With HSE06@PBE, we obtain for Cd2SnSiN4 (Pc) (+3% shear strain between [010] and [001]) a computed band gap Eg of 1.59 eV.
Calculations on PdNiSi2 (P21/m) with WC (remark: doubtful: it includes the strain energy of another functional's geometry) yield a formation energy of -0.55 eV/atom.
Calculations on CGe2Si7 (R3m) with LAK (remark: doubtful: it includes the strain energy of another functional's geometry) yield a formation energy of 0.25 eV/atom.
With PBE+D3(BJ), we obtain for BGaAlSb3 (#156) (remark: doubtful: it includes the strain energy of another functional's geometry) a formation energy of 0.21 eV/atom.
Calculations on BaGa2HfO6 (I-42m) with SevenNet-0 (machine-learned potential) yield a formation energy of -2.35 eV/atom.
Calculations on ordered Mg0.5Zn0.5Te (#156) ((0001)-plane biaxial strain: -1.6%) with GLLB-SC yield a computed band gap Eg of 2.34 eV.
Calculations on CaMnF2I2 (#166) with PBE yield a volumetric mass density of 3.135 g/cm³, an average distance from each atom to its closest neighbor of 2.332 angstrom, a unit-cell edge length a of 5.872 angstrom, a c lattice constant of 20.58 angstrom and a Mn-site bond length averaged over the 2 nearest neighbours of 2.553 angstrom.
Calculations on Ti2Ni2GeSi (P21/m) (-1% biaxial strain in the (010) plane) with r2SCAN yield a unit-cell edge length a of 6.122 angstrom, a b-axis lattice constant of 3.714 angstrom, a c lattice constant of 6.973 angstrom, a volumetric mass density of 6.575 g/cm³, an average distance from each atom to its closest neighbor of 2.402 angstrom and a smallest first-neighbour distance of nickel of 2.285 angstrom.